## B1 tantalum carbide, (110)-oriented surface, 4.7 Å thin film
optB88-vdW results
DOS within ~0.2 eV of E_F: 0.700 states/eV per atom